Computed values

Formula	Space group	Case	Functional	Remark	Result
TaFe2Ni	P4/mmm, tetragonal	at 2.5 GPa	r2SCAN meta-GGA	-	cell volume per atom 12.3 Å^3/atom
Sc2Au2CuAg	I4/mmm, tetragonal	-	r2SCAN meta-GGA	-	DOS within ~0.4 eV of E_F 0.345 states/eV per atom
RhNiAl2	Pmma, orthorhombic	-	vdW-DF3-opt1	-	DOS within ~0.2 eV of E_F 0.413 states/eV per atom
Ti3Mo2Al	P4/mmm	-	PET-OMat-S (machine-learned potential)	without LO-TO splitting	maximum zone-center phonon frequency (no LO-TO splitting) 303 1/cm
TiRu5	P-62m, hexagonal	-	r2SCAN meta-GGA	-	DOS within ~0.2 eV of E_F 1.204 states/eV per atom; direction-averaged Drude plasma frequency 4.696 eV; basal-plane Drude plasma energy ħω_p 4.508 eV; ω_p ∥ c 5.051 eV; orientationally averaged ρλ figure of merit 7.370 10⁻¹⁶ Ω m²; ρλ perpendicular to the c-axis 8.131 10⁻¹⁶ Ω m²
ScTiB4	P6/mmm	-	rev-vdW-DF2	-	DOS within ~0.2 eV of E_F 0.259 states/eV per atom
TaNb2WO6	R3, rhombohedral	-	PET-MAD-S 1.6 (machine-learned potential)	doubtful: the cell is unstable against strain in DFT	elastic constant C44 134.6 GPa; polycrystalline Poisson's ratio ν (Hill average) 0.339; longitudinal acoustic velocity (polycrystalline average) 6.041 km/s; transverse elastic wave velocity in the polycrystal 2.978 km/s; Debye temperature from elastic wave velocities 443.0 K
NaZr2BiTe2	R-3m, rhombohedral	at 4.5 GPa	AM05+SOC	-	DOS within ~0.2 eV of E_F 0.435 states/eV per atom
TaNi6Sn	P4/mmm	-1% biaxial strain in the (110) plane	r2SCAN meta-GGA	-	lattice strain perpendicular to the (110) planes 0.798 %
Nb2RuZn	P4/mmm, tetragonal	-	DFT (PBEsol)	-	calculated electronic band gap 0.00 eV
Ca2CdSe3	Immm, orthorhombic	-	SevenNet-l3i5 (machine-learned potential)	-	cell volume per atom 27.1 Å^3/atom
Li2CuPS4	I-4	-	HSE06 hybrid DFT	doubtful	conduction-band effective mass 1.17 mₑ
Zr4N	Cmmm	-	DFT-LDA	-	DOS within ~0.2 eV of E_F 0.755 states/eV per atom
WAgGa2	P4/mmm, tetragonal	-	HSE06 hybrid DFT	-	DOS within ~0.2 eV of E_F 0.337 states/eV per atom
PdB2O4	C2/c, monoclinic	-	SevenNet-l3i5 (machine-learned potential)	-	formation energy per atom -1.70 eV per atom
MoZnAl2	I-4m2, tetragonal	-	HSE06 hybrid DFT	-	formation energy per atom -0.31 eV per atom
NiAsSe	Pmn21	-	DFT (PBEsol)	-	frequency of the lowest Γ-point optical mode (negative values denote imaginary frequencies) 107.8 1/cm
La2InGe3Al4	Amm2, orthorhombic	-	MACE-MPA-0 (machine-learned potential)	-	frequency of the lowest Γ-point optical mode (negative values denote imaginary frequencies) 54.91 1/cm
SrB2PtO6	R-3	at 8 GPa	r2SCAN meta-GGA	without LO-TO splitting	maximum zone-center phonon frequency (no LO-TO splitting) 1319 1/cm
Sn2Si5Ge	Pm, monoclinic	-	HSE06 hybrid DFT	-	hole conductivity effective mass (directional harmonic mean) 0.158 mₑ; VRH shear modulus G 51.91 GPa; isotropic Young's modulus in the Voigt–Reuss–Hill (VRH) scheme 126.6 GPa; Γ-point frequency of the computational cell's topmost phonon branch 468.9 1/cm; ΔE_mix vs. R3m SnGe3 and R3m SnSi3 8.699 meV/atom; polycrystalline Poisson's ratio ν (Hill average) 0.219
Ba2Zn2SiGe	P-6m2	-	MACE-MPA-0 (machine-learned potential)	-	frequency of the lowest Γ-point optical mode (negative values denote imaginary frequencies) 61.55 1/cm
NbMo3	Immm, orthorhombic	-	DFT (PBEsol)	-	resistivity ρ at 300 K 4.6 μΩ cm
MoGeSi	C2/m	-	DFT (PBEsol)	-	formation energy per atom -0.40 eV per atom
MgCu2Zn	P4/mmm, tetragonal	-	WC	doubtful: it includes the strain energy of another functional's geometry	formation energy per atom -0.07 eV per atom
In2AlGaS2Se2	Pm, monoclinic	-	HSE06+D3	-	mean separation ⟨d⟩ between gallium and its 4 closest neighbors 2.432 angstrom; mean separation ⟨d⟩ between aluminum and its 4 closest neighbors 2.458 angstrom
Ba4Hg	I4/m	-	HSE06 hybrid DFT	-	cell volume per atom 53.6 Å^3/atom
Mg3La3Zn2Al	P-62m	-	DFT (PBEsol)	-	resistivity ρ at 300 K 128.0 μΩ cm
LaScNi2Al4	Amm2	-	HISS+SOC	-	DOS within ~0.2 eV of E_F 0.448 states/eV per atom
Ti2InB6	R-3m	-	PET-OMat-S (machine-learned potential)	-	frequency of the lowest Γ-point optical mode (negative values denote imaginary frequencies) 149.2 1/cm
In4BAs5	I-4, tetragonal	-	PBE0	-	cell volume per atom 24.5 Å^3/atom
GaBP2	P-4m2, tetragonal	-	PET-OMAD-S (machine-learned potential)	-	VRH shear modulus G 70.64 GPa; isotropic Young's modulus in the Voigt–Reuss–Hill (VRH) scheme 175.8 GPa; elastic constant C11 217.3 GPa; elastic constant C12 47.56 GPa; elastic constant C13 74.49 GPa; elastic constant C33 205.4 GPa
EuCo2P2	I4/mmm, tetragonal	-	DFT (PBEsol)	-	total magnetic moment per atom 1.58 μB/atom